Calculations on W2TiTa2C5 in R3m with WC (remark: doubtful) yield a N(E) within ~0.2 eV of EF of 0.362 states/eV per atom. Calculations on MgLi2SiS4 in I-42m with DFT-LDA yield a volume per atom of 19.1 A^3/atom. Calculations on SbSe2 in C2/m (+3% biaxial strain in the (001) plane, other dimensions held) with r²SCAN+D3(BJ) yield a theoretical lowest direct bandgap of 1.014 eV. Calculations on Ta6W5Nb in Immm (-0.5% biaxial strain in the (001) plane) with HISS yield a theoretical band gap of 0.00 eV. With DFT (r2SCAN), we obtain for WAs in Pnma (+3% biaxial strain in the (001) plane) a lattice constant a of 6.292 Å, a lattice parameter b of 3.497 Å, a c of 6.140 Å, a density of 12.72 g/cm^3, an average nearest-neighbor distance ⟨dNN⟩ of 2.558 Å and a minimum first-shell coordination distance d_min of W of 2.558 Å. With DFT (PBEsol), we obtain for V2NiRu7Si6 in Fmm2 (-2.25% biaxial strain in the (001) plane) a theoretical band gap of 0.00 eV. With GFN1-xTB (tight binding), we obtain for h-BN (-3% biaxial strain in the (0001) plane) a strain energy Es of 61.32 meV per atom and a mean in-plane normal stress in the tension-positive convention of -38.22 GPa. Calculations on Ge8SiC7 in P3m1 with GFN1-xTB (tight binding) (remark: doubtful: it relaxed to a cell whose proportions differ from the given one's by over 8%) yield a theoretical band gap of 0.00 eV. With SCAN, we obtain for a 2D sheet of ScAlCl6 (+0.75% biaxial strain in its plane) (remark: doubtful) a harmonic average of the effective mass of holes over crystal directions of 1.603 m₀. Calculations on ScHfAu4Si2 in Amm2 (-2.4% biaxial strain in the (001) plane) with DFT (r2SCAN) yield a N(E) within ~0.2 eV of EF of 0.244 states/eV per atom, a strain energy Es of 16.51 meV per atom and a mean in-plane normal stress in the tension-positive convention of -6.376 GPa. With HSE06+D3(BJ), we obtain for HfNbPtS6 in P3m1 (-3% biaxial strain in the (0001) plane) a theoretical band gap of 0.00 eV. With r²SCAN+D3(BJ), we obtain for Zr2IClBr4 in Cm (Cm order with 67% unlike pairs) (remark: doubtful) an electron band mass of 1.52 m₀. Calculations on MgSnC2N4 in R-3m with DFT (r2SCAN) yield a Debye temperature from elastic constants of 336.4 K. Calculations on MgIn2SiN4 in I-42m (+1.6% biaxial strain in the (001) plane) with DFT (r2SCAN) yield an electron band mass of 0.20 m₀. Calculations on Mg3NiAu2 in P4/mmm with DFT (r2SCAN) yield a K0 of 95 GPa. Calculations on C14H24Ge2 in C2/m with r²SCAN+D3(BJ) yield a volume per atom of 9.8 A^3/atom. With DFT (PBEsol), we obtain for CdIn4Se7 in C2/c a theoretical lowest direct bandgap of 0.315 eV. With hybrid DFT (HSE06), we obtain for Na2LaYS4 in I-4m2 a theoretical band gap of 3.23 eV. With DFT-LDA, we obtain for TiRuSi in Pnma a N(E) within ~0.4 eV of EF of 0.598 states/eV per atom. Calculations on Zn2SbTi3O8 in R-3m (+2% biaxial strain in the (10-10) plane) with DFT (r2SCAN) yield a N(E) within ~0.4 eV of EF of 0.362 states/eV per atom, a strain energy Es of 7.381 meV per atom and a mean in-plane normal stress in the tension-positive convention of 4.812 GPa. Calculations on Cr13CoIr2 in P4/mmm (on the lattice of Fe13CoIr2) with PBEsol+DMFT yield a theoretical band gap of 0.00 eV. With DFT (r2SCAN), we obtain for Sb2Ga2STe5 in Cm a density of 4.876 g/cm^3, an average nearest-neighbor distance ⟨dNN⟩ of 2.638 Å, a lattice constant a of 13.85 Å, a lattice parameter b of 4.068 Å, a c of 13.47 Å and a ∠(a, c) of the conventional cell of 109.0 °. Calculations on CI4 in I-42m (-1.6% uniaxial strain along [110]) with TASK yield a theoretical lowest direct bandgap of 1.849 eV. Calculations on U2RhC2 in I4/mmm with DFT-LDA yield a N(E) within ~0.2 eV of EF of 1.758 states/eV per atom, a spin polarisation near the Fermi level of 39.79 % and a largest single-site spin moment (m_max) of 0.472 μB. With DFT (r2SCAN), we obtain for MgCdZnSe3 in P63mc (at 1.5 GPa) a volume per atom of 25.3 A^3/atom. Calculations on Ni2Pt7 in Fmmm with DFT (PBEsol) yield a polycrystalline longitudinal sound velocity of 4.495 km/s, a vt (polycrystal) of 2.167 km/s and a Debye temperature from elastic constants of 300.0 K. With DFT (PBEsol), we obtain for Sr2CaB6O12 in R-3 an onset energy of strong light absorption (abs. coeff. 10/μm) of 6.623 eV, a reflectance R at λ = 589 nm of 7.459 %, a 589 nm refractive index of 1.751, an imaginary refractive index (589 nm) of 0.000, a 193 nm refractive index of 2.243 and an imaginary refractive index (193 nm) of 0.085. With DFT (PBEsol), we obtain for CrNi2In in Pm-3m a density of 8.925 g/cm^3, an average nearest-neighbor distance ⟨dNN⟩ of 2.466 Å, a lattice constant a of 5.958 Å and an average nearest-neighbor distance at the 8-coordinate In site of 2.705 Å. Calculations on Ba2SrZr3O9 in Cmm2 with DFT (PBEsol) yield a heat of formation of -3.40 eV atom⁻¹. With hybrid DFT (HSE06), we obtain for Hf6Zn4CdSi in Cmmm a heat of formation of -0.16 eV atom⁻¹. Calculations on Sr2Cu2MgO2Se2 in I4/mmm with GAM yield a volume per atom of 18.1 A^3/atom. Calculations on C4H5BrClN3 in P-1 (at 1 GPa) with r²SCAN+rVV10 yield a theoretical lowest direct bandgap of 2.481 eV.